trigonal Ni$_2$MgO$_3$ in P-3m1 by r2SCAN+U => second-order elastic constant C$_{11}$ 353 GPa, second-order elastic constant C$_{12}$ 118 GPa, second-order elastic constant C$_{13}$ 122 GPa, second-order elastic constant C$_{33}$ 337 GPa, second-order elastic constant C$_{44}$ 121 GPa, second-order elastic constant C$_{14}$ 6.1 GPa